rutile (titania), +1.8% shear strain between [110] and [001] by DFT (LDA) → strain energy per atom 1.295 meV atom⁻¹, shearing stress 2.289 GPa